Calculated properties

compound & space group & case & method & remark & result \\
\hline
4H-SiC & P63mc & Ga on Si's site, 4H polytype, hexagonal (h) Si site, charge -1, no free-carrier scattering, 1e20 defects/cm³, averaged over directions & PBEsol (partly with r²SCAN force constants) + T-matrix and Boltzmann transport & the same calculation in r2SCAN missed its lab check on dopants that give free carriers; the defect's scattering is probably a little low; from a small supercell, whose images affect the defect strongly & relative lowering of the 300 K lattice thermal conductivity 52 %; defect contribution to the thermal resistivity at 300 K 2.6 m K/kW \\
ruthenium (0001) bearing a complete H adlayer in the fcc positions & - & surface Ru atom (bonded to 9 Ru, and to F of the adsorbate; level with the adsorbate-free surface's top heavy atom) beside reacted ClF3 (split into ClF2 (on Ru) and F (on Ru)), coverage 0.99 per nm² & PBEsol ΔSCF on r²SCAN+rVV10 geometries & its lab check passed, but had no case like this; other products may be lower & ruthenium 3d5/2 electron binding energy below the Fermi level after calibration against a single experimental peak 280.15 eV; binding energy offset of the ruthenium 3d5/2 photoemission peak from the substrate's own peak 0.15 eV \\